Calculated properties

Within r²SCAN, GaIn<sub>3</sub>Ca<sub>3</sub> (C2/m, monoclinic) is found to have an elastic constant C<sub>46</sub> of 1.9 GPa.